Simulation summary

At the r²SCAN level, Pd6ZnAl5 (Immm) shows an interband ε2 (3 eV) of 5.0 and an interband ε2 (5 eV) of 5.1.
At the r²SCAN level, hexagonal GaIrLa (P$\bar{6}$2m, no. 189) shows an interband ε2 (3 eV) of 15 and an interband ε2 (5 eV) of 11.
At the r²SCAN level, monoclinic SnPd$_{2}$Y (P2$_{1}$/m, no. 11) shows an interband ε2 (3 eV) of 7.6 and an interband ε2 (5 eV) of 9.4.
According to r2SCAN+rVV10, monoclinic Ba$_{5}$P$_{5}$I$_{3}$ (C2/m, no. 12) has an interband ε2 (0.5 eV) of 0.09, an interband ε2 (0.75 eV) of 0.01, an interband ε2 (1 eV) of 0.17, an interband ε2 (1.25 eV) of 1.9, an interband ε2 (1.5 eV) of 1.3 and an interband ε2 (2 eV) of 1.7.
At the r²SCAN level, orthorhombic AlGa$_{3}$IrCa (Pmma, no. 51) shows an interband ε2 (0.5 eV) of 18, an interband ε2 (0.75 eV) of 12, an interband ε2 (1 eV) of 13, an interband ε2 (1.25 eV) of 13, an interband ε2 (1.5 eV) of 16 and an interband ε2 (2 eV) of 31.
According to r²SCAN, Pd9In2Sn (P4/mmm) has an interband ε2 (0.5 eV) of 43, an interband ε2 (0.75 eV) of 23, an interband ε2 (1 eV) of 25, an interband ε2 (1.25 eV) of 30, an interband ε2 (1.5 eV) of 42 and an interband ε2 (2 eV) of 28.
According to r²SCAN, orthorhombic Pt$_{2}$Fe (Cmcm, no. 63) has an interband ε2 (3 eV) of 16 and an interband ε2 (5 eV) of 6.5.
At the r²SCAN level, tetragonal SnPdSrGe$_{2}$ (I4mm, no. 107) shows an interband ε2 (3 eV) of 16 and an interband ε2 (5 eV) of 6.7.
According to r2SCAN+rVV10, Ca2YSe3 (Immm) has an interband ε2 (3 eV) of 0.46 and an interband ε2 (5 eV) of 6.4.
According to r²SCAN, tetragonal AlPt$_{2}$YSi (P4/nmm, no. 129) has an interband ε2 (3 eV) of 6.8 and an interband ε2 (5 eV) of 8.6.
According to r²SCAN, tetragonal ordered Ni$_{3}$Sn$_{0.5}$Si$_{0.5}$ (P4/mmm, no. 123) has an interband ε2 (3 eV) of 8.4 and an interband ε2 (5 eV) of 8.0.
According to r²SCAN, rhombohedral Pd$_{3}$Mg$_{2}$P (R$\bar{3}$m, no. 166) has an interband ε2 (3 eV) of 9.4 and an interband ε2 (5 eV) of 5.4.
According to r²SCAN, tetragonal AlPd$_{6}$Te (P4/mmm, no. 123) has an interband ε2 (3 eV) of 13 and an interband ε2 (5 eV) of 6.0.
At the r²SCAN level, epsilon-Cu3Sb (Pmmn) shows an interband ε2 (0.5 eV) of 54, an interband ε2 (0.75 eV) of 51, an interband ε2 (1 eV) of 50, an interband ε2 (1.25 eV) of 37, an interband ε2 (1.5 eV) of 33 and an interband ε2 (2 eV) of 30.
At the r²SCAN level, CaLa4Al5 (P4/mmm) shows an interband ε2 (0.5 eV) of 22, an interband ε2 (0.75 eV) of 24, an interband ε2 (1 eV) of 34, an interband ε2 (1.25 eV) of 40, an interband ε2 (1.5 eV) of 35 and an interband ε2 (2 eV) of 25.
According to r²SCAN, Y6IrZn5 (Cmmm) has an interband ε2 (3 eV) of 13 and an interband ε2 (5 eV) of 6.9.
According to r²SCAN, TmRhSn (P-62m) has an interband ε2 (0.5 eV) of 44, an interband ε2 (0.75 eV) of 27, an interband ε2 (1 eV) of 16, an interband ε2 (1.25 eV) of 15, an interband ε2 (1.5 eV) of 18 and an interband ε2 (2 eV) of 14.
At the r²SCAN level, hexagonal Al$_{9}$Ni$_{3}$Si (P6$_{3}$/mmc, no. 194) shows an interband ε2 (3 eV) of 14 and an interband ε2 (5 eV) of 8.0.
According to r²SCAN, tetragonal Cu$_{2}$SrSi$_{2}$ (I4/mmm, no. 139) has an interband ε2 (3 eV) of 11 and an interband ε2 (5 eV) of 7.0.
At the r²SCAN level, orthorhombic Al$_{3}$Co (Pnma, no. 62) shows an interband ε2 (3 eV) of 23 and an interband ε2 (5 eV) of 12.
At the r²SCAN level, tetragonal Sn$_{2}$Au$_{2}$Ba (P4/nmm, no. 129) shows an interband ε2 (3 eV) of 11 and an interband ε2 (5 eV) of 6.5.
At the r²SCAN level, cubic GaMgScLa (F$\bar{4}$3m, no. 216) shows an interband ε2 (3 eV) of 16 and an interband ε2 (5 eV) of 4.2.
According to r²SCAN, orthorhombic BiAu$_{3}$Sr$_{2}$ (Fmmm, no. 69) has an interband ε2 (0.5 eV) of 8.7, an interband ε2 (0.75 eV) of 23, an interband ε2 (1 eV) of 24, an interband ε2 (1.25 eV) of 21, an interband ε2 (1.5 eV) of 24 and an interband ε2 (2 eV) of 11.
At the r2SCAN+rVV10 level, rhombohedral PtSrBaSi (R3m, no. 160) shows an interband ε2 (3 eV) of 3.1 and an interband ε2 (5 eV) of 4.1.
At the r²SCAN level, tetragonal In$_{2}$HfSc (P4/mmm, no. 123) shows an interband ε2 (0.5 eV) of 38, an interband ε2 (0.75 eV) of 33, an interband ε2 (1 eV) of 17, an interband ε2 (1.25 eV) of 15, an interband ε2 (1.5 eV) of 15 and an interband ε2 (2 eV) of 16.
At the r²SCAN level, orthorhombic InNi$_{4}$Si (Pmc2$_{1}$, no. 26) shows an interband ε2 (0.5 eV) of 60, an interband ε2 (0.75 eV) of 81, an interband ε2 (1 eV) of 55, an interband ε2 (1.25 eV) of 32, an interband ε2 (1.5 eV) of 27 and an interband ε2 (2 eV) of 16.
According to r²SCAN, Y2ZrInN (P4/mmm) has an interband ε2 (3 eV) of 12 and an interband ε2 (5 eV) of 7.5.
According to r2SCAN+rVV10, La5Se7 (C2/m) has an interband ε2 (3 eV) of 2.2 and an interband ε2 (5 eV) of 8.7.
According to r²SCAN, LaHfIr2Al (I-4m2) has an interband ε2 (3 eV) of 14 and an interband ε2 (5 eV) of 8.9.
According to r²SCAN, tetragonal Zn$_{3}$CuPd$_{2}$ (P4/mmm, no. 123) has an interband ε2 (0.5 eV) of 29, an interband ε2 (0.75 eV) of 50, an interband ε2 (1 eV) of 35, an interband ε2 (1.25 eV) of 18, an interband ε2 (1.5 eV) of 13 and an interband ε2 (2 eV) of 6.6.
According to r²SCAN, cubic GaGd$_{3}$N (Pm$\bar{3}$m, no. 221) has an interband ε2 (0.5 eV) of 2.7, an interband ε2 (0.75 eV) of 10, an interband ε2 (1 eV) of 14, an interband ε2 (1.25 eV) of 17, an interband ε2 (1.5 eV) of 18 and an interband ε2 (2 eV) of 22.
According to r²SCAN, L12 Al$_{3}$Sc has an interband ε2 (0.5 eV) of 2.8, an interband ε2 (0.75 eV) of 8.3, an interband ε2 (1 eV) of 14, an interband ε2 (1.25 eV) of 16, an interband ε2 (1.5 eV) of 17 and an interband ε2 (2 eV) of 35.